Ir₂TlSi₂ (space group #164) / PET-OMat-S (machine-learned potential) / GH: 14.78 GPa / Hill Young's modulus EH: 42.62 GPa / C11: 143.8 GPa / C12: 128.1 GPa / C13: 167.3 GPa / C33: 217.7 GPa
ordered Zr₀.₅Ti₀.₅Ge₀.₅Si₁.₅ (space group #5) / PET-MAD-S 1.6 (machine-learned potential) / GH: 81.22 GPa / Hill Young's modulus EH: 196.9 GPa
FeSi-type ruthenium monosilicide (space group #198) / PBEsol / GH: 110.2 GPa / Hill Young's modulus EH: 285.2 GPa / C11: 329.8 GPa / C12: 182.0 GPa / C44: 144.0 GPa
Zr8CN7 (space group C2/m) / PET-MAD-S 1.6 (machine-learned potential) / GH: 140.1 GPa / Hill Young's modulus EH: 344.4 GPa
2H-Si₀.₅Ge₀.₅ / GFN1-xTB (tight binding) / GH: 37.98 GPa / Hill Young's modulus EH: 97.62 GPa / energy relative to the I-4m2 phase: 31.15 meV atom⁻¹
ordered In₀.₅Ga₀.₅As₀.₅Sb₀.₅ (space group #156) / PET-OMAD-S (machine-learned potential) / GH: 24.97 GPa / Hill Young's modulus EH: 64.34 GPa / C11: 85.71 GPa / C12: 37.75 GPa / C13: 26.18 GPa / C33: 104.3 GPa
HgP2 (space group P43212) / PET-OMat-S (machine-learned potential) / GH: 28.17 GPa / Hill Young's modulus EH: 71.94 GPa / C11: 79.38 GPa / C12: 36.81 GPa / C13: 40.58 GPa / C33: 90.86 GPa
Na₂GeO₂ (space group #19), with the lattice vectors of Na₂SnO₂ / SevenNet-l3i5+D3(BJ) (machine-learned potential) / GH: 20.80 GPa / Hill Young's modulus EH: 49.13 GPa / Poisson's ratio (Hill): 0.181 / longitudinal sound velocity vl (polycrystalline): 4.156 km s⁻¹ / vt (polycrystal): 2.593 km s⁻¹ / Debye temperature (elastic): 336.4 K
ScYN₂ (space group #123), with the lattice vectors of ScInN₂ / SevenNet-l3i5 (machine-learned potential) / GH: 139.0 GPa / Hill Young's modulus EH: 350.7 GPa / C11: 432.1 GPa / C12: 196.3 GPa / C13: 120.8 GPa / C33: 464.1 GPa
B₂PAs (space group #115) / LDA / GH: 143.6 GPa / Hill Young's modulus EH: 328.8 GPa / C11: 362.8 GPa / C12: 25.31 GPa / C13: 76.32 GPa
RhCo₆Ni₅ (space group #156) / PET-OMat-S (machine-learned potential) / GH: 91.03 GPa / Hill Young's modulus EH: 235.9 GPa / C11: 330.5 GPa / C12: 136.4 GPa / C13: 109.6 GPa / C33: 358.0 GPa
Cu₂CdSnO₄ (space group #162) / MACE-MPA-0 (machine-learned potential) / GH: 29.81 GPa / Hill Young's modulus EH: 81.68 GPa / highest Γ-point phonon frequency of the simulation cell: 650.0 1/cm / total-energy difference E − E(ordered P-3m1): -180.4 meV atom⁻¹
CdZnTe2 (space group P3m1) / LDA / GH: 19.07 GPa / Hill Young's modulus EH: 50.62 GPa / C11: 73.88 GPa / C12: 37.21 GPa / C13: 31.08 GPa
InGa3AlN5 (space group P1), P1 order with 80% unlike pairs / GFN1-xTB (tight binding) / GH: 46.06 GPa / Hill Young's modulus EH: 118.9 GPa / highest Γ-point phonon frequency of the simulation cell: 516.2 1/cm / total-energy difference E − E(ordered Cm): -9.493 meV atom⁻¹
ordered ScTa₀.₅Nb₀.₅O₄ (space group #3) / MACE-MPA-0+D3(BJ) (machine-learned potential) / GH: 66.78 GPa / Hill Young's modulus EH: 176.7 GPa / Poisson's ratio (Hill): 0.323 / longitudinal sound velocity vl (polycrystalline): 6.652 km s⁻¹ / vt (polycrystal): 3.402 km s⁻¹ / Debye temperature (elastic): 498.5 K
EuGeN₂ (space group #156) / PET-OMat-S (machine-learned potential) / GH: 12.61 GPa / Hill Young's modulus EH: 35.99 GPa / C11: 98.40 GPa / C12: 57.31 GPa / C13: 82.66 GPa / C33: 150.4 GPa